Simulation summary

When an In-on-Al substitution (10-fold site) in intermetallic Zr2Al3 [Fdd2] (substituted fraction x = 1/18) is calculated with r2SCAN, the density of states within about 0.4 eV of the Fermi level is 0.524 states/eV per atom.
When BiTa3KCs3O12 [R-3m] is calculated with MACE-MPA-0 (machine-learned potential), the bulk modulus is 99 GPa.
We ran PBEsol on HfCoSi [P4/nmm] and found that its density of states within about 0.2 eV of the Fermi level is 0.730 states/eV per atom, its shear modulus (Hill average) is 109.8 GPa, its Young's modulus (Hill average) is 275.4 GPa, its elastic constant C11 is 284.1 GPa, its elastic constant C12 is 158.5 GPa and its elastic constant C13 is 111.8 GPa.
We ran SevenNet-l3i5 (machine-learned potential) on a neutral Mg-on-Au antisite in intermetallic Mg4Au2Sn [R-3m] (supercell size: 28 atoms, reference: pure elements) and found that its formation energy is 1.83 eV.
We ran LDA on a neutral Bi-on-La antisite in BiLa2SbTe2 [P-4m2] (supercell size: 24 atoms, reference: pure elements) (remark: doubtful: it includes the strain energy of another functional's geometry) and found that its formation energy is 4.25 eV.
When Zr8Sn3SiGe4 [Cm] is calculated with PET-OMat-S (machine-learned potential), the volume is 20.5 Å³/atom.
We ran PBEsol on Hf7ZrN6 [Pm] and found that its density of states within about 0.4 eV of the Fermi level is 0.353 states/eV per atom.
We ran r2SCAN+rVV10 on a neutral missing Ni atom in Li3SbNi2O6 [C2/m] (supercell size: 36 atoms, reference: pure elements) (remark: doubtful: it includes the strain energy of another functional's geometry) and found that its formation energy is 3.01 eV.
We ran r2SCAN on a neutral Pu vacancy in PuIr2 [Fd-3m] (24-atom cell) and found that its density of states within about 0.4 eV of the Fermi level is 1.321 states/eV per atom, its spin polarisation near the Fermi level is 64.50 %, its net spin moment of the cell is 31.81 μB and its largest spin moment on one atom is 4.809 μB.
When Y3AgZn2 [P4/mmm] is calculated with PET-OMat-S (machine-learned potential), the volume is 23.3 Å³/atom.
When a neutral missing Pd atom (4-fold site) in PdAgO2 (palladium silver oxide) [P2/m] (supercell size: 24 atoms, reference: pure elements) is calculated with r2SCAN, the formation energy is 2.90 eV.
We ran TM on As substituting for Si (site 3 of 9) in Sn7Si9 [Cm] (1 in 27) (remark: doubtful: it includes the strain energy of another functional's geometry) and found that its substitution energy is 0.09 eV.
When the (0001) surface of Ag3Zn3Al [P63/m] (6.7 Å film) is calculated with PBEsol (remark: doubtful), the density of states within about 0.2 eV of the Fermi level is 0.347 states/eV per atom.
When a neutral missing Sb atom in Sr4Sb3 (strontium antimonide) [I-43d] (Sr-rich environment, 28 atoms per supercell) is calculated with SevenNet-0 (machine-learned potential), the formation energy is -1.27 eV.
When intermetallic AuAg3 [C2/m] is calculated with r2SCAN, the lattice constant a is 9.613 Å, the lattice constant b is 2.900 Å and the lattice constant c is 5.042 Å.
When a Li-on-Mg substitution (site 2 of 2) in Mg2SnZnO4 (magnesium tin zinc oxide) [Pm] (25% Li substitution) is calculated with HSE06, the calculated gap between filled and empty levels is 0.000 eV.